Computed values

Crystal & Space group & Theory & Result \\
\hline
PbGeS2 & Pmc21 & the study of doping limits (r2SCAN+rVV10, against HSE06's band edges) & n-type doping limit below the conduction-band bottom 0.339 eV \\
rhombohedral KCd$_2$Zn$_2$P$_3$ (potassium cadmium zinc phosphide) & No. 166 & the study of doping limits (r2SCAN, against HSE06's band edges) & n-type doping limit below the conduction-band bottom 0.35 eV; p-type doping limit above the valence-band top -0.36 eV \\
tetragonal CdBe$_4$Te$_5$ (cadmium beryllium telluride) & No. 119 & the study of doping limits (r2SCAN+rVV10, against HSE06's band edges) & n-type doping limit below the conduction-band bottom 1.002 eV; p-type doping limit above the valence-band top -0.83 eV \\
orthorhombic Y$_3$AlO$_6$ (yttrium aluminum oxide) & No. 36 & the study of doping limits (r2SCAN, against HSE06's band edges) & n-type doping limit below the conduction-band bottom 0.52 eV; p-type doping limit above the valence-band top 0.98 eV \\